cubic ordered Ti0.5Hf0.5Zn2 (space group F-43m, no. 216) (fixed TiNbZn4 cell) was studied in PBEsol+DMFT, where its largest persistent d-electron local moment in the paramagnet equals 0.990 Bohr magnetons, its max. d-shell μ_inst equals 1.915 Bohr magnetons and its ratio of the quasiparticle effective mass to the band mass equals 1.584.